Y2GeSnO7 [Cm, No. 8]; PBE; lowest optical phonon at the zone centre (negative if imaginary) 80.48 cm⁻¹
CoPd3Si4 [Pm], +2.4% biaxial strain in the (001) plane; r²SCAN+rVV10; density of states at the Fermi level 0.249 states/eV per atom